{"compound": "VRh3", "space_group": "Pm-3m", "system": "(001) top surface, current in that plane and perpendicular to [100], single crystal with fully diffuse surfaces", "method": "r2SCAN + a Boltzmann size-effect model", "remark": "not checked against measurements; its bulk resistivity comes from a calculation that missed its lab check", "square-wire resistivity at 295 K and 5 nm linewidth [micro-ohm cm]": 31.1, "square-wire resistivity at 295 K and 10 nm linewidth [micro-ohm cm]": 20.5, "square-wire resistivity at 295 K and 20 nm linewidth [micro-ohm cm]": 15.2}
{"compound": "Al1 Lu1 Pd1", "space_group": "P-62m", "system": "orientation-averaged, single crystal, diffuse surface scattering (p = 0)", "method": "PBEsol + a Boltzmann size-effect model", "remark": "not checked against measurements; its bulk resistivity comes from a calculation that missed its lab check; the lattice has imaginary phonons at 295 K in one or more functionals", "square-wire resistivity at 295 K and 5 nm linewidth [micro-ohm cm]": 62.3, "square-wire resistivity at 295 K and 10 nm linewidth [micro-ohm cm]": 46.2, "square-wire resistivity at 295 K and 20 nm linewidth [micro-ohm cm]": 38.4, "square-wire resistivity at 295 K and 50 nm linewidth [micro-ohm cm]": 34.1}
{"compound": "Ru", "system": "orientation-averaged, single crystal, diffuse surface scattering (p = 0)", "method": "r2SCAN+SOC + a Boltzmann size-effect model", "remark": "not checked against measurements", "square-wire resistivity at 295 K and 5 nm linewidth [micro-ohm cm]": 16.4, "square-wire resistivity at 295 K and 10 nm linewidth [micro-ohm cm]": 11.5, "square-wire resistivity at 295 K and 20 nm linewidth [micro-ohm cm]": 8.98, "square-wire resistivity at 295 K and 50 nm linewidth [micro-ohm cm]": 7.52}
{"compound": "Pd5ZnP", "space_group": "P4/mmm", "system": "(111) top surface, current along [1-10], single crystal with fully diffuse surfaces", "method": "r2SCAN + a Boltzmann size-effect model", "remark": "not checked against measurements; its bulk resistivity comes from a calculation that missed its lab check", "square-wire resistivity at 295 K and 5 nm linewidth [micro-ohm cm]": 50.6, "square-wire resistivity at 295 K and 10 nm linewidth [micro-ohm cm]": 31.6, "square-wire resistivity at 295 K and 20 nm linewidth [micro-ohm cm]": 21.9}
{"compound": "ScGe", "space_group": "Cmcm", "system": "(111) top surface, current in that plane and perpendicular to [1-10], single crystal with fully diffuse surfaces", "method": "r2SCAN + a Boltzmann size-effect model", "remark": "not checked against measurements; its bulk resistivity comes from a calculation that missed its lab check", "square-wire resistivity at 295 K and 5 nm linewidth [micro-ohm cm]": 88.9, "square-wire resistivity at 295 K and 10 nm linewidth [micro-ohm cm]": 61.8, "square-wire resistivity at 295 K and 20 nm linewidth [micro-ohm cm]": 48.0}
{"compound": "B2 Co1 Mo2", "space_group": "Immm", "system": "(100)-oriented single crystal, current direction [010], completely diffuse boundary scattering at the surfaces", "method": "r2SCAN + a Boltzmann size-effect model", "remark": "not checked against measurements; its bulk resistivity comes from a calculation that missed its lab check", "square-wire resistivity at 295 K and 5 nm linewidth [micro-ohm cm]": 29.8, "square-wire resistivity at 295 K and 10 nm linewidth [micro-ohm cm]": 22.6, "square-wire resistivity at 295 K and 20 nm linewidth [micro-ohm cm]": 19.0}
{"compound": "L10 PtCd", "system": "(111)-oriented single crystal, current direction [1-10], completely diffuse boundary scattering at the surfaces", "method": "r2SCAN + a Boltzmann size-effect model", "remark": "not checked against measurements; its bulk resistivity comes from a calculation that missed its lab check", "square-wire resistivity at 295 K and 5 nm linewidth [micro-ohm cm]": 30.6, "square-wire resistivity at 295 K and 10 nm linewidth [micro-ohm cm]": 17.6, "square-wire resistivity at 295 K and 20 nm linewidth [micro-ohm cm]": 11.0}
{"compound": "Au3 Zr1", "space_group": "Pmmn", "system": "top-surface normal (111), J ∥ [10-1], single crystal, p = 0, b > a setting", "method": "r2SCAN + a Boltzmann size-effect model", "remark": "not checked against measurements; its bulk resistivity comes from a calculation that missed its lab check", "square-wire resistivity at 295 K and 5 nm linewidth [micro-ohm cm]": 83.4, "square-wire resistivity at 295 K and 10 nm linewidth [micro-ohm cm]": 59.1, "square-wire resistivity at 295 K and 20 nm linewidth [micro-ohm cm]": 47.5}
{"compound": "Ca1 Cu2 Ge2", "space_group": "I4/mmm", "system": "single-crystalline, (110) top surface, in-plane current with I ⟂ [1-10], specularity parameter p = 0 at all surfaces", "method": "r2SCAN + a Boltzmann size-effect model", "remark": "not checked against measurements; its bulk resistivity comes from a calculation that missed its lab check", "square-wire resistivity at 295 K and 5 nm linewidth [micro-ohm cm]": 22.1, "square-wire resistivity at 295 K and 10 nm linewidth [micro-ohm cm]": 14.9, "square-wire resistivity at 295 K and 20 nm linewidth [micro-ohm cm]": 11.0}
{"compound": "Ge2 Sc1", "space_group": "Cmcm", "system": "single-crystalline, (001) top surface, in-plane current with I ⟂ [100], specularity parameter p = 0 at all surfaces", "method": "r2SCAN + a Boltzmann size-effect model", "remark": "not checked against measurements; its bulk resistivity comes from a calculation that missed its lab check", "square-wire resistivity at 295 K and 5 nm linewidth [micro-ohm cm]": 74.8, "square-wire resistivity at 295 K and 10 nm linewidth [micro-ohm cm]": 52.2, "square-wire resistivity at 295 K and 20 nm linewidth [micro-ohm cm]": 41.1}
{"compound": "LiRuIn2", "space_group": "Fm-3m", "system": "(111) top surface, current along [10-1], single crystal with fully diffuse surfaces", "method": "r2SCAN + a Boltzmann size-effect model", "remark": "not checked against measurements; its bulk resistivity comes from a calculation that missed its lab check", "square-wire resistivity at 295 K and 5 nm linewidth [micro-ohm cm]": 29.9, "square-wire resistivity at 295 K and 10 nm linewidth [micro-ohm cm]": 20.5, "square-wire resistivity at 295 K and 20 nm linewidth [micro-ohm cm]": 15.7}
{"compound": "YNi2Ge2", "space_group": "I4/mmm", "system": "(001) top surface, current in that plane and perpendicular to [100], single crystal with fully diffuse surfaces", "method": "r2SCAN + a Boltzmann size-effect model", "remark": "not checked against measurements; its bulk resistivity comes from a calculation that missed its lab check", "square-wire resistivity at 295 K and 5 nm linewidth [micro-ohm cm]": 57.7, "square-wire resistivity at 295 K and 10 nm linewidth [micro-ohm cm]": 43.5, "square-wire resistivity at 295 K and 20 nm linewidth [micro-ohm cm]": 36.1}
{"compound": "Ca1 P2 Pd2", "space_group": "I4/mmm", "system": "orientation-averaged, single crystal, diffuse surface scattering (p = 0)", "method": "PBEsol + a Boltzmann size-effect model", "remark": "not checked against measurements; its bulk resistivity comes from a calculation that missed its lab check", "square-wire resistivity at 295 K and 5 nm linewidth [micro-ohm cm]": 50.1, "square-wire resistivity at 295 K and 10 nm linewidth [micro-ohm cm]": 35.6, "square-wire resistivity at 295 K and 20 nm linewidth [micro-ohm cm]": 28.2, "square-wire resistivity at 295 K and 50 nm linewidth [micro-ohm cm]": 23.8}
{"compound": "Pd2 Ta1", "space_group": "Immm", "system": "single-crystalline, (111) top surface, in-plane current with I ⟂ [1-10], specularity parameter p = 0 at all surfaces", "method": "r2SCAN + a Boltzmann size-effect model", "remark": "not checked against measurements; its bulk resistivity comes from a calculation that missed its lab check", "square-wire resistivity at 295 K and 5 nm linewidth [micro-ohm cm]": 75.2, "square-wire resistivity at 295 K and 10 nm linewidth [micro-ohm cm]": 52.5, "square-wire resistivity at 295 K and 20 nm linewidth [micro-ohm cm]": 40.6}
{"compound": "B2 Mo3", "space_group": "P4/mbm", "system": "single-crystalline, (100) top surface, in-plane current with I ⟂ [001], specularity parameter p = 0 at all surfaces", "method": "r2SCAN + a Boltzmann size-effect model", "remark": "not checked against measurements; its bulk resistivity comes from a calculation that missed its lab check", "square-wire resistivity at 295 K and 5 nm linewidth [micro-ohm cm]": 35.3, "square-wire resistivity at 295 K and 10 nm linewidth [micro-ohm cm]": 26.8, "square-wire resistivity at 295 K and 20 nm linewidth [micro-ohm cm]": 22.7}
{"compound": "Mg2Ni3P", "space_group": "R-3m", "system": "(0001) top surface, current in that plane and perpendicular to [11-20], single crystal with fully diffuse surfaces", "method": "r2SCAN + a Boltzmann size-effect model", "remark": "not checked against measurements; its bulk resistivity comes from a calculation that missed its lab check", "square-wire resistivity at 295 K and 5 nm linewidth [micro-ohm cm]": 61.8, "square-wire resistivity at 295 K and 10 nm linewidth [micro-ohm cm]": 43.1, "square-wire resistivity at 295 K and 20 nm linewidth [micro-ohm cm]": 33.8}